First-principles data

With rev-vdW-DF2, we obtain for NbMnAl (space group P63/mmc) (spins ferromagnetic) (remark: doubtful: it includes the strain energy of another functional's geometry) a ΔE_f of -0.2 eV atom⁻¹.
With mBEEF, we obtain for PdAuSb2 (space group P-3m1, no. 164) a ΔE_f of -0.4 eV atom⁻¹.
Calculations on InGa2Al4N7 (space group R3m, no. 160) with PET-MAD-S 1.6 (machine-learned potential) yield a ΔE_f of -1.1 eV atom⁻¹.
Calculations on P2Te3 (space group C2/m) with r2SCAN+D3(BJ) yield a ΔE_f of 0.2 eV atom⁻¹.
With DFT (r2SCAN), we obtain for chromium diarsenide (space group C2/m, no. 12) a ΔE_f of 0.0 eV atom⁻¹.
With AM05, we obtain for Ti2Sn (space group P6_3/mmc, no. 194) (remark: doubtful: it includes the strain energy of another functional's geometry) a ΔE_f of -0.4 eV atom⁻¹.
With DFT-PBEsol, we obtain for NaSeO2F (space group P21/m) a ΔE_f of -1.5 eV atom⁻¹.
Calculations on Hf2NbTe6 (space group C2/m) with vdW-DF (remark: doubtful: it includes the strain energy of another functional's geometry) yield a ΔE_f of -0.6 eV atom⁻¹.